| Formula | Space group | Case | Theory | Result |
|---|---|---|---|---|
| α-Al2O3 | R-3c | Mo on Al's site, charge +1, spin 1, about C1 symmetry, nucleus: Al with 6 O at 1.85 to 1.97 Å, 3.29 Å from the atom with the most spin | hybrid DFT (HSE06) | quadrupole coupling constant C_Q(²⁷Al) 2.14 MHz; EFG asymmetry (V_xx − V_yy)/V_zz 0.35; atomic spin population (Voronoi partitioning) 0.004 electrons; s-projected spin magnetization within the atom's PAW sphere 0.002 electrons; p-orbital spin population in the atom's PAW sphere 0.002 electrons; d contribution to the site's PAW-sphere spin magnetisation 0.001 electrons |
| wurtzite aluminum nitride | - | sulfur–hafnium defect pair (S_N–Hf_Al), charge 0, spin 1, about C3v symmetry, nucleus: Al with 3 N at 1.85 to 1.87 Å and 1 S at 2.19 Å, 3.76 Å from the atom with the most spin, mean of 3 alike | r²SCAN on HSE06 geometries | quadrupole coupling constant C_Q(²⁷Al) 8.59 MHz; atomic spin population (Voronoi partitioning) 0.034 electrons |